r2SCAN+rVV10 gives a surface F atom (bonded to Hf; 1.7 Å below the adsorbate-free surface's top heavy atom) beside intact adsorbed CO2 on amorphous HfO₂ with a surface fluorine density of 6.7 nm⁻² (surface coverage 0.84 nm⁻²) (remark: one small patch, and a learned potential made the glass; the surface is metastable, as it has a lower form; a bond of the surface opens) a fluorine–hafnium bond length of 1.96 Å.